Simulation summary

We ran DFT (LDA) on Ga1 In1 O6 Sc2 in No. 146 (remark: doubtful: it includes the strain energy of another functional's geometry) and found that its formation energy is -2.93 eV per atom.